Q: What does r²SCAN on r²SCAN+rVV10 geometries give for an O atom (in C5HF6O2; bonded to C) of reacted hexafluoroacetylacetone (enol) (split into C5HF6O2 (on Si) and H (on O)) on dried amorphous SiO₂ surface with strained, exposed Si and a free OH density of 1.4 nm⁻² (at a coverage of 0.69/nm²) (remark: one small patch, and a learned potential made the glass; the surface is metastable, as it has a lower form; other products may be lower)?
A: The Bader charge of O (ground state) is -1.10 e, the Bader charge of O (with the core hole, counting its charge) is -0.66 e and the adsorbate's gain of Bader electrons with the core hole (which overstates the charge transfer) is 0.07.

Q: What does transition-state theory on PBEsol give for a single Rh adatom on Rh(111) (remark: the same calculation in r2SCAN+rVV10 missed its lab check on barriers; functionals disagree on its spin)?
A: The rate per path of hopping in the easiest direction (25 °C) is 7.8e+09 s⁻¹, the rate per path of hopping in the easiest direction (100 °C) is 2.4e+10 s⁻¹ and the rate per path of hopping in the easiest direction (250 °C) is 8.6e+10 s⁻¹.

Task: estimate the PBE0-D3(BJ)//ωB97X-D3(BJ) result for the post-reaction complex for the gas-phase ligand metathesis ZnCl₂ + AlH₃ → ZnHCl + AlH₂Cl (spin singlet) (remark: not checked against measurements).
Answer: enthalpy at 298 K relative to the separated reactants -168.5 kJ/mol

Task: estimate the harmonic transition-state theory on rev-vdW-DF2 result for the reaction Ru(CH2CHCHCH2)(PhEt)* → Ru(cyclo[C(CHCH3)CHCHCHCHCH])(CH2CHCHCH2)* + H* on Ru(0001) precovered with 0.6 PhEt per nm² (1.59 nm² cell, PhEt: ethylbenzene) (remark: this method missed its lab check on clean surfaces' barriers; may be too fast, as any rise to the separated fragments isn't counted).
Answer: log10 of the forward rate constant in s⁻¹ (200 °C) 10.8, log10 of the forward rate constant in s⁻¹ (300 °C) 11.2, log10 of the forward rate constant in s⁻¹ (400 °C) 11.5 and log10 of the reaction probability per collision from the gas (300 °C, if the layer doesn't block it) 0.0

Task: estimate the r2SCAN result for a Zn atom (bonded to 5 O at 1.93 to 2.30 Å) in amorphous In-Zn oxide (In:Zn = 2:1) (defect-free, quenched sample 1) (remark: such values missed their lab check; a learned potential made the glass).
Answer: quadrupole coupling C_Q of ⁶⁷Zn 23.8 MHz and field-gradient asymmetry η 0.86

Q: What does CCSD(T)//ωB97X-D3(BJ) give for the gas-phase dissociation InMe(NMe3) → InMe + NMe3 (remark: not checked against measurements)?
A: The bond dissociation energy at 0 K is 0.51 eV.

Q: What does r²SCAN molecular dynamics give for one impact of a neutral 25 eV Ar atom on Si₀.₅Ge₀.₅(100)-2×1 passivated with one chlorine atom per dimer atom (incident along the normal, on a line that passes 0.53 Å from Cl 2.0 Å above the top and 1.22 Å from Ge at the top, slab at 0 K, at the moment of the greatest force on the projectile) (remark: one trajectory, not a mean)?
A: The force on the projectile is 33.5 eV/Å, the distance from the projectile to the nearest Cl atom is 1.61 Å, the depth of the projectile (below the host's highest atom, negative above it) is -3.23 Å and the kinetic energy of the projectile is 6.99 eV.

Q: What does HSE06 give for Ta at an interstitial site in polar orthorhombic HfO₂ in Pca2₁ (remark: a lower state may be missing; spin-orbit coupling matters here, and is left out; less sure for a partly filled d or f shell; the host's gap may be too narrow; this method missed its lab check)?
A: The transition level above valence band (+4/+3) is 3.14 eV, the transition level below conduction band (+4/+3) is 2.93 eV, the transition level above valence band (+1/-1) is 5.14 eV and the transition level below conduction band (+1/-1) is 0.93 eV.

Task: estimate the r2SCAN result for one additional Cu atom in a densified amorphous SiO₂ network (q = +1, mean over supercells) (remark: not checked against measurements; the glass is a bond-switching model).
Answer: barrier to migrate 10 Å from its lowest site 0.68 eV

Task: estimate the optB88-vdW//rev-vdW-DF2 result for the reaction RhCp(CO)2* + H* → Rh(CO)2* + CpH* on Al/Rh-terminated RhAl(110) (remark: this method puts whole depositions too far uphill).
Answer: reaction energy (each species adsorbed separately) -0.42 eV

Q: What does r²SCAN+rVV10 give for the reaction BCl3 → BCl2* + Cl* (dissociative adsorption) on bare Ir(111) facet (slab model with a 1.02 nm² lateral cell)?
A: The B-Cl distance at the transition state (a bond that the reaction breaks) is 2.41 Å and the lower bound on the transition state's imaginary frequency is 194 cm-1.

Q: What does r²SCAN+rVV10 give for an F atom (bonded to C; F-C 1.34 Å; one of 2 alike) of intact adsorbed hexafluorobutadiene on clean Si-Co-Si trilayer-terminated CoSi₂(111) (at a coverage of 0.91/nm²) (remark: at best metastable, as a reacted form is lower)?
A: The height above the adsorbate-free surface's top heavy atom is 2.8 Å.

Q: What does LDA give for wurtzite GaN co-doped with Zn (12.5% of cation sites) and Ti (12.5% of cation sites) (σ = 0, Ga₃₆Zn₆Ti₆N₄₈ SQS (one configuration), lowest path found for P reversal of 48 f.u., no constraint on the path) (remark: not checked against measurements)?
A: The switching barrier is 97.3 meV per formula unit.

Task: estimate the binary-encounter-Bethe (BEB) theory on Hartree-Fock orbitals with an ωB97M-V threshold result for gaseous GaMe2(NHtBu) (name: (tert-butylamido)dimethylgallium) (remark: not checked against measurements).
Answer: total electron-impact ionization cross section at 70 eV 21.7 Å², total electron-impact ionization cross section at 100 eV 21.3 Å², total electron-impact ionization cross section at 200 eV 17.0 Å², total electron-impact ionization cross section at 500 eV 10.2 Å² and total electron-impact ionization cross section at 1000 eV 6.26 Å²

Q: What does r2SCAN give for an added carbon atom in amorphous Ta₂N (in one cell, at the highest saddle of the easiest endless path, with nearby atoms Ta 2.00, Ta 2.03, Ta 2.18, Ta 2.42 Å away) (remark: a learned potential made the glass)?
A: The imaginary vibrational frequency of C in the fixed host (lowest of three modes) is 77 cm⁻¹, the vibrational frequency of C in the fixed host (middle of three modes) is 433 cm⁻¹ and the vibrational frequency of C in the fixed host (highest of three modes) is 849 cm⁻¹.

Task: estimate the r²SCAN on r²SCAN+rVV10 geometries result for a surface Ti atom (bonded to 5 N, and to N of the adsorbate; 0.1 Å below the adsorbate-free surface's top heavy atom) beside intact adsorbed N2 on clean TiN(100) slab (at a coverage of 0.86/nm²).
Answer: Bader charge of Ti (ground state) 1.82 e and Bader charge of Ti (with the core hole, counting its charge) 1.45 e

Q: What does harmonic transition-state theory on rev-vdW-DF2 give for the reaction MoOF2* → MoOF* + F* on Mo(321) (remark: this method missed its lab check on barriers; no saddle was found on the path)?
A: The log10 of the forward rate constant in s⁻¹ (200 °C) is 11.9, the log10 of the forward rate constant in s⁻¹ (300 °C) is 12.3, the log10 of the forward rate constant in s⁻¹ (400 °C) is 12.5 and the log10 of the backward rate constant in s⁻¹ (300 °C, per site at unit coverages) is 5.6.

Q: What does ωB97M-V with measured sublimation enthalpies and rev-vdW-DF2's formation energy of the solid give for the reaction Cu(P(CH3)3)Cp(g) + 3 AlH3(N(CH3)3)(g) → CuAl2(s) + AlCp(g) + 3 N(CH3)3(g) + P(CH3)3(g) + 9/2 H2(g) (remark: this method missed its lab check)?
A: The reaction enthalpy at 298 K is 0.35 eV.

Q: What does ωB97M-V give for the gas-phase reaction Si2H6 → SiH2 + SiH4?
A: The magnitude of the transition state's imaginary frequency is 322 cm-1, the Si-H distance in the transition state (breaking bond) is 1.654 Å, the Si-Si distance in the transition state (breaking bond) is 2.414 Å and the Si-H distance in the transition state (forming bond) is 1.709 Å.

Task: estimate the HSE06 on r²SCAN geometries result for an In atom (bonded to 5 O; to 4 O without the defect; 2.67 Å from the defect) at interstitial H (charge +1; as a hydroxyl; nearest metals Zn at 2.6 Å, In at 2.6 Å, In at 2.7 Å, Ga at 3.4 Å and Ga at 3.4 Å) in amorphous InGaZnO₄ generated with a cooling rate of 270 K/ps (remark: such values missed their lab check, which had only other elements; a learned potential made the glass).
Answer: quadrupole coupling C_Q of ¹¹⁵In -320 MHz

Task: estimate the RPBE//r²SCAN+rVV10 result for the reaction 2 N (adatoms) → N2(g) (desorption of a group V dimer) at two adatoms in neighbouring hollows (bare N and bare N) on clean GaN(0001) with N adatoms, strained by +1.5% in its plane (not counting the cost of moving one adatom there from the 2×2 pattern, 1.08 nm² cell) (remark: not checked against measurements; a spin crossing wasn't calculated; its electronic state is in doubt).
Answer: activation barrier 2.50 eV

Task: estimate the rev-vdW-DF2 result for the reaction AlCpI2* → AlI2* + (Cp)* on Al-terminated Al3Ti(110) (remark: this method puts whole depositions too far uphill).
Answer: reaction energy (each species adsorbed separately) 0.13 eV

Task: estimate the RPBE//r²SCAN+rVV10 result for the etch step (*O)(*Si)(*SiH)SiF + HF(g) + H2O(g) → (*Si)(*SiH)SiF2···*OH + H2O(g) (HF adding across the Si-O back bond, with H2O as the proton's relay; O inserted in one of its back bonds) on hydrogen-passivated Si(100)-2×1 surface with one hydrogen atom on each dimer atom (simulation box with 1.18 nm² in-plane area) (remark: not checked against measurements; a better way to the gas may need less).
Answer: desorption energy of the gaseous product 0.35 eV

Task: estimate the r²SCAN with HSE06 band edges result for a substitutional As impurity at the O site in monoclinic ordered Hf₀.₅Zr₀.₅O₂ in P2₁ (chemically ordered alloy, host site 2a with 2 Zr/1 Hf/1 O coordination, d_avg = 2.21 Å, Δμ = 0 relative to the pure elements) (remark: not checked against measurements).
Answer: formation energy with Fermi level in mid gap 9.03 eV and most stable charge with Fermi level in mid gap 1 e

Task: estimate the HSE06 on r²SCAN geometries result for an O atom (bonded to 1 In and 2 Ga; to 2 In and 2 Ga without the defect; 2.76 Å from the defect) at interstitial H (charge +1; as a hydroxyl; nearest metals Ga at 2.3 Å, Ga at 2.4 Å, Ga at 2.5 Å, In at 3.1 Å and In at 3.2 Å) in amorphous In-Ga oxide (In:Ga = 1:5) (remark: such values missed their lab check; a learned potential made the glass; the sign means little, as η is near 1).
Answer: quadrupole coupling C_Q of ¹⁷O 3.24 MHz

Q: What does r²SCAN+rVV10 give for rock-salt AlN co-doped with 4.17 at.% Ca and 2.08 at.% V (cation basis) (fully relaxed Al₄₅Ca₂VN₄₈ supercell, one special quasi-random structure)?
A: The effective coordination number of Al is 5.9, the mean bond length of Al is 2.027 Å, the effective coordination number of V is 5.5, the mean bond length of V is 1.973 Å, the effective coordination number of Ca is 6.0 and the mean bond length of Ca is 2.212 Å.

Q: What does r2SCAN give for vacancy-trapped hydrogen in hexagonal Re in P6₃/mmc (H adjacent to 3 Re)?
A: The Bader charge of H is -0.29 e and the Bader volume of H is 4.3 Å³.

Q: What does scalar-relativistic r²SCAN give for a neutral V atom interacting with a neutral Nb atom in vacuum (lowest state found, φ defined by V(r) = (Z_1Z_2e²/4πε_0r)φ(r)) (remark: not checked against measurements; r2SCAN's free V atom has a configuration that isn't the lowest in CCSD(T))?
A: The screening function (1.5 Å apart) is 0.000312, the screening function (1.6 Å apart) is -3.08e-05 and the screening function (1.8 Å apart) is -0.000296.

Task: estimate the B2GP-PLYP-D3(BJ)//ωB97X-D3(BJ) result for the gas-phase dissociative electron attachment e⁻ + InBr3(PMe3) → InBr2(PMe3) + Br⁻ (remark: not checked against measurements).
Answer: thermochemical threshold energy at 0 K 0.31 eV

Q: What does detailed balance with unit sticking on optB88-vdW//rev-vdW-DF2 give for AlBrCl₂ adsorbed on the Al-terminated (110) surface of γ-TiAl (remark: the same calculation in rev-vdW-DF2 missed its lab check on binding energies)?
A: The log10 of the desorption rate constant in s⁻¹ (200 °C) is -3.9, the log10 of the desorption rate constant in s⁻¹ (300 °C) is -0.3 and the log10 of the desorption rate constant in s⁻¹ (400 °C) is 2.2.

Task: estimate the ωB97X-D3(BJ) result for the gas-phase oxidative addition Ir(EtCp) + H2 → IrH2(EtCp).
Answer: Hirshfeld charge on the Ir in the first reactant 0.04 e, H-H distance (reacting bond in the second reactant) 0.76 Å and H-H Mayer bond order (reacting bond in the second reactant) 1.00

Task: estimate the HSE06 on r²SCAN geometries result for a Ga atom (neighbours O at 1.82, 1.85, 1.88 and 1.88 Å; nearest metal Ga at 2.90 Å; 3.18 Å from the defect) at an O vacancy holding one H (charge 0; as H on metal; the missing O was bonded to 3 Ga; nearest metals Ga at 1.8 Å, Ga at 1.8 Å, Ga at 2.5 Å, Ga at 3.1 Å and Ga at 3.4 Å) in amorphous Ga₂O₃ (a-Ga₂O₃) (remark: not checked against measurements; a learned potential made the glass; this method's Ga and In couplings were 30 to 70% too small in two measured radicals; the isotropic part lacks core polarization; this form is never the stable one in HSE06).
Answer: isotropic ⁶⁹Ga hyperfine coupling 84.0 MHz, principal ⁶⁹Ga hyperfine value (smallest in size) 80.0 MHz, principal ⁶⁹Ga hyperfine value (middle in size) 81.0 MHz and principal ⁶⁹Ga hyperfine value (largest in size) 92.0 MHz